Calculated properties

* Th2PtC2 (space group I4/mmm): r2SCAN mean atomic volume 18.3 Å^3/atom
* BaCa3TiN4 (space group I41/a): r2SCAN computed Kane energy at the minimum direct band gap 0.19 eV
* Ga3Si5P2 (space group R3m): r2SCAN formation enthalpy -0.18 eV atom⁻¹
* Hf2FeTe (space group P63/mmc): r2SCAN mean atomic volume 20.9 Å^3/atom
* TiBi2 (space group Fddd): anisotropic Eliashberg theory in r2SCAN r2SCAN superconducting critical temperature from the anisotropic Eliashberg equations 0.0 K
* MgHgIn (space group I4mm): r2SCAN mean atomic volume 22.6 Å^3/atom
* Ag3S8 (space group R-3): r2SCAN mean atomic volume 20.7 Å^3/atom
* Pb2ScSbO6 (space group P312): a calculation of effective masses (r2SCAN on HSE06's structure, without spin-orbit coupling) r²SCAN mean hole effective mass mh* 1.24 mₑ, electron effective mass for density of states calculations 0.59 mₑ, smallest principal value of the conduction-band effective mass tensor 0.51 mₑ, m*e along the heaviest axis 0.67 mₑ, vertical energy gap from the conduction band edge to the next band up 1.56 eV, density of states effective mass of holes mdh 1.20 mₑ